When Pb3ZrSn2O9 [P4/mmm, #123] (at the lattice parameters of Pb3ZrTi2O9) is calculated with DFT-PBEsol, the electron effective mass is 0.28 electron masses.

We ran MACE-MPA-0 (machine-learned potential) on Cu4BN2Cl [P4/mmm] and found that its lowest optical phonon at the zone centre (negative if imaginary) is 54.48 cm⁻¹.

We ran PBE+D3 on In2GaAl5N8 [P3m1, #156] ((0001) biaxial strain, ε = +0.8%) and found that its calculated band gap is 1.06 eV.

When Ga2PAs [P3m1, #156] ((0001) biaxial strain, ε = -1.5%) is calculated with DFT (LDA), the energy relative to the unstrained cell is 5.844 meV/atom and the mean in-plane stress, positive in tension is -3.064 GPa.